Calculated properties

## β-silicon nitride (P63/m, no. 176), Sn atom occupying a Si lattice site, charge -1, spin 1/2, about Cs symmetry, nucleus: Sn with 4 N at 2.03 to 2.11 Å, part of the defect and with the most spin
PBEsol on HSE06 geometries results
remark: this charge is never the stable one
Voronoi spin population of the atom: 0.368 electrons